Formula	Space group	Case	Method	Remark	Result	observed
NaLaC2O6	Pmc21	Lu substituting for La, 1 in 4	optB86b-vdW	-	calculated largest energy gap near the Fermi level 4.085 eV; calculated HOMO-LUMO gap 4.085 eV	-
ScAgSe2	R3m, no. 160	Se_i^0, 28-atom cell	DFT-LDA	-	calculated largest energy gap near the Fermi level 0.764 eV; calculated HOMO-LUMO gap 0.764 eV	-
Sc3In2AlN6	P-3m1, no. 164	P_N (site 3 of 3), 1 in 18	HSE	-	calculated largest energy gap near the Fermi level 2.013 eV; calculated HOMO-LUMO gap 2.013 eV	-
LiSb3O8	P21/c, no. 14	-	GGA-PBEsol	-	calculated largest energy gap near the Fermi level 1.198 eV; calculated HOMO-LUMO gap 1.198 eV	-
Hf3SnS8	P2/m	La substituting for Hf (site 1 of 2), 1 in 6	HSE06+D3(BJ)	-	calculated largest energy gap near the Fermi level 0.877 eV; calculated HOMO-LUMO gap 0.000 eV	-
InGa2AlP4	I-4, no. 82	-	GAM	-	calculated largest energy gap near the Fermi level 2.121 eV; calculated HOMO-LUMO gap 2.121 eV	-
orthorhombic lanthanum gallate	Pnma, no. 62	Pr_La, 1 in 8	HSE	doubtful	calculated largest energy gap near the Fermi level 4.986 eV	undoped LaGaO3 (orthorhombic perovskite, Pnma): band gap 4.4 eV
Cd2SnBr6	C2/m, no. 12	v_Sn^0, 36-atom cell	r²SCAN+D3(BJ)	-	calculated largest energy gap near the Fermi level 1.559 eV; calculated HOMO-LUMO gap 1.004 eV	-